α-cristobalite SiO2(101) with a single-silanol density of 4.9 nm⁻², reaction O-H* + SiH3(NSi2H6) → O-SiH2(NSi2H6)* + H2 (first ligand exchange), 1.63 nm² cell / r2SCAN+rVV10 / highest occupied level of the slab relative to the vacuum level after the reaction and removal of any gaseous product: -7.03 eV / vacuum-aligned lowest empty level of the slab after reaction and purge of any gaseous product: -1.47 eV / outward dipole moment change Δμ per cell after the reaction step, relative to the surface before it, excluding any gas-phase product: 0.10 e Å
Si(100) slab with Br surface coverage of 3.4 atoms per square nanometre, built from the bare p(2×2) surface with buckled dimers, 1.18 nm² cell / r2SCAN+rVV10 (remark: this method missed its lab check on level shifts) / slab VBM vs. vacuum: -5.65 eV / conduction band minimum of the slab relative to vacuum: -4.94 eV